At the r2SCAN level, monoclinic Ba2PdGa2 [C2/m] shows an ε′(633 nm) of -5.1 and an absorptive part ε2 of the complex permittivity for 633 nm light of 12.